Formula & Symmetry & System & Method & Result \\
\hline
orthorhombic lanthanum indium oxide La3InO6 & Cmc2_1 & Fe_In defect, 1 out of 4 & r2SCAN+rVV10 & total spin moment m_s of the cell 5 μB; maximum local spin moment 3.769 μB \\
tetragonal intermetallic BaCuGa3 & I4mm & - & HSE12s & DOS within ~0.4 eV of E_F 0.370 states/eV per atom \\